According to LDA, wurtzite ZnS (hexagonal wurtzite as starting point) (remark: doubtful: it includes the strain energy of another functional's geometry) has a formation energy of -0.87 eV/atom. Experiment gives ZnS (phase not stated) a formation enthalpy of -202.9 kJ/mol (298 K).